Calculated properties

Formula & Symmetry & Theory & Result \\
\hline
SrRhAsF & P4/nmm & DFT (r2SCAN) & closest Rh–As contact distance 2.45 Å; closest Sr–F contact distance 2.49 Å \\
Y4Ta2In3C3 & C2/c & DFT (r2SCAN) & closest Ta–C contact distance 2.13 Å; closest Y–C contact distance 2.48 Å; shortest In–In bond length 2.93 Å \\
AgIn8Bi2 & C2/m & DFT (r2SCAN) & closest Ag–In contact distance 2.83 Å; shortest In–In bond length 3.08 Å; closest In–Bi contact distance 3.14 Å \\
ZrAs2O7 & C2/c & DFT (r2SCAN) & closest As–O contact distance 1.66 Å; closest Zr–O contact distance 2.06 Å \\
LiInNpCl6 & P-31c & r²SCAN+rVV10 & closest Li–Cl contact distance 2.57 Å; closest Np–Cl contact distance 2.61 Å; closest In–Cl contact distance 3.09 Å \\
La2Cu4InAl3 & P-4m2 & DFT (r2SCAN) & closest Cu–Al contact distance 2.47 Å; closest Cu–In contact distance 2.62 Å; closest La–Cu contact distance 3.27 Å \\
RbNa6SbO6 & R-3m & DFT (r2SCAN) & closest Sb–O contact distance 2.05 Å; closest Na–O contact distance 2.25 Å; closest Rb–O contact distance 3.16 Å \\
LiPaSb2S6 & R3 & r²SCAN+rVV10 & closest Sb–S contact distance 2.56 Å; closest Li–S contact distance 2.57 Å; closest Pa–S contact distance 2.63 Å \\
Rh2NiSb & P4/mmm & DFT (r2SCAN) & closest Rh–Ni contact distance 2.71 Å; closest Rh–Sb contact distance 2.71 Å \\
CsAgC2 & P42/mmc & DFT (r2SCAN) & shortest C–C bond length 1.24 Å; closest Ag–C contact distance 2.02 Å; closest Cs–C contact distance 3.47 Å \\
HfZrTiNi4As4 & Pm & DFT (r2SCAN) & closest Ni–As contact distance 2.31 Å; closest Zr–As contact distance 2.61 Å; closest Ti–As contact distance 2.65 Å; closest Hf–As contact distance 2.70 Å \\
LaPd2Au & R-3m & DFT (r2SCAN) & closest Pd–Au contact distance 2.74 Å; closest La–Pd contact distance 2.88 Å \\